Cu₃ScY₂(101) slab (#123), 12.7 Å film; SOGGA; work function: 3.32 eV
ordered Hf₁.₅Ti₀.₅Pd(110) slab (#99), 6.8 Å film; r²SCAN+SOC; work function: 3.95 eV
MgRuGa, (110) film, about 14 Å thick; optB88-vdW; work function: 4.06 eV
RhTa₄, film, in (110) orientation,, about 10 Å thick ({310} on the underlying cubic axes); r2SCAN meta-GGA; work function: 4.06 eV
lanthanum diantimonide(010) slab (#14), 10.9 Å film; HSE06 hybrid DFT (remark: doubtful); work function: 3.73 eV
Ca4PbTe5 (I4/mmm), (100) surface, 6.7 Å film; GGA-PBEsol; work function: 4.07 eV
Al₃Sc₅(110) slab (#123), 11.0 Å film; r2SCAN meta-GGA; work function: 3.35 eV
In₂AuNi₂(100) slab (#127), 10.3 Å film; GGA-PBEsol; work function: 4.31 eV
AlMn₂Si(100) slab (#139), 3.7 Å film; r²SCAN+rVV10; work function: 4.35 eV
Ti₃Te(111) slab (#221), 9.4 Å film; DFT-LDA; work function: 3.67 eV
CaLi₂Ge(110) slab (#225), 6.9 Å film; GGA-PBEsol (remark: doubtful); work function: 3.43 eV
HfY₄N₅(110) slab (#87), 5.3 Å film; HSE12s; work function: 2.29 eV
CoTa(110) slab (#63), 8.5 Å film; vdW-DF2; work function: 4.47 eV
Co3Cu2 (R-3m), (10-11) surface, 8.5 Å film; r²SCAN+rVV10; work function: 4.60 eV
Sn₂In₂Ag₅(010) slab (#2), 10.1 Å film; GGA-PBEsol; work function: 4.12 eV
Sc₅Si₂Te₂, film, in (001) orientation,, about 11 Å thick (on the ordered crystal's own axes), with La for the outermost Sc; optPBE-vdW; work function: 2.72 eV